| Formula | Space group | Method | Result |
|---|---|---|---|
| B6 Mo1 Sc2 | P6/mmm | DFT (r2SCAN) | Re(ε) at 633 nm 1.4; Im(ε) at 633 nm 20 |
| Pa1 S8 Tl3 Tm3 | R3̄m | r²SCAN+rVV10 | heat of formation -1.7 eV per atom |
| Ge1 Mo1 V6 | Cmmm | DFT (r2SCAN) | reflectance at 450 nm 54 %; reflectance at 550 nm 53 %; reflectance at 633 nm 56 %; reflectance at 650 nm 56 % |
| Mg2 Ni3 Si5 | Cmc2₁ | DFT (r2SCAN) | heat of formation -0.3 eV per atom |
| Ba3Pt8Ga | R3m | DFT (r2SCAN) | unscreened Drude plasma frequency ħω_p 3.24 eV; unscreened plasma energy (minimum over polarisation directions) 3.09 eV; lowest-energy plasmon 11.76 eV; solar absorptance α_s (opaque) 48 %; fraction of daylight transmitted by a 10-nm-thick film 22 %; spectral width of the indefinite-permittivity range 0.00 eV |
| Co6 Nb2 Ta5 | R3̄m | DFT (r2SCAN) | worst-axis resistivity scaling figure of merit ρ_0 × λ 31.5 ×10⁻¹⁶ Ω m² |
| Co1 Mn1 O4 | Pmc2₁ | r²SCAN+U+rVV10 | bulk/shear modulus ratio 1.67; longitudinal wave velocity 5.40 km s⁻¹; shear wave velocity 3.12 km s⁻¹; average sound speed v_avg 3.46 km s⁻¹; Debye characteristic temperature 475 K; minimum phonon thermal conductivity 1.4 W m⁻¹ K⁻¹ |
| NbMnIr2 | P4/mmm | DFT (r2SCAN) | elastic tensor component C11 304 GPa; elastic tensor component C12 128 GPa; elastic tensor component C13 209 GPa; elastic tensor component C33 412 GPa; elastic tensor component C44 139 GPa; elastic tensor component C66 123 GPa |
| I8 Mn2 Tl3 | C2/m | r²SCAN+U+rVV10 | mean Tl Bader volume 31.8 Å³; mean Mn Bader volume 16.5 Å³; mean I Bader volume 51.3 Å³ |
| Cu8 In3 Y1 | R3m | DFT (r2SCAN) | wavelength of the reflectance dip 440 nm; reflectivity at the dip 57 % |
| Au3 Mo1 Zr4 | P4/mmm | DFT (r2SCAN) | worst-axis resistivity scaling figure of merit ρ_0 × λ 19.5 ×10⁻¹⁶ Ω m² |
| Be2 Cl8 Np1 Tl1 | R3̄ | r²SCAN+rVV10 shifted to the HSE06 gap | n_o(589 nm) 1.81; refractive index for 589 nm light polarised parallel to the c-axis 1.83 |